Calculated properties

Sc2MoO6 (P42/mnm), (100) surface, ending in O over 2 O, from the bulk band edges | HSE06 | ionisation energy: 8.49 eV